First-principles data

Compound	Symmetry	Case	Theory	Remark	Result
In6Al2P5As3	Cm, no. 8	-	PET-OMat-S (machine-learned potential)	-	enthalpy of formation -0.30 eV per atom
CaIrB	P-6m2	-	hybrid DFT (HSE06)	doubtful: it includes the strain energy of another functional's geometry	enthalpy of formation -0.54 eV per atom
GaAlTeS	P3m1, no. 156	-2.4% equibiaxial strain in (0001), other strain components zero	rev-vdW-DF2	-	E(ε) − E(0) 10.83 meV/atom; direction-averaged in-plane stress σ_ip (positive for tension) -2.878 GPa
In3Ga2Al2P7	R3m, no. 160	-	PBE0	-	computed bandgap energy 2.44 eV
Ni4Au	R-3m, no. 166	at 8 GPa	DFT (PBEsol)	-	computed bandgap energy 0.00 eV
MnNi3Ga2	P-3m1, no. 164	(0001)-plane biaxial strain: -0.75%	PBEsol+SOC	-	magnetic moment 0.65 μB/atom
K2Mg2Si2O7	P-31m, no. 162	-	LAK	doubtful: it includes the strain energy of another functional's geometry	enthalpy of formation -2.87 eV per atom
Hg2Zn3S2Te3	R3m, no. 160	(10-10)-plane biaxial strain: -0.5%	PET-OMat-S (machine-learned potential)	-	E(ε) − E(0) 0.380 meV/atom; direction-averaged in-plane stress σ_ip (positive for tension) -0.409 GPa